1. Ti3Ir2NiInAl2 (space group Amm2): GGA-PBEsol N(E) within ~0.2 eV of EF 0.385 states/eV per atom, Hill-averaged shear modulus GH 85.43 GPa, polycrystalline Young's modulus (Hill) 220.6 GPa, νH 0.291, polycrystalline longitudinal elastic wave velocity vl 5.597 km s⁻¹, aggregate shear-wave velocity VS 3.038 km s⁻¹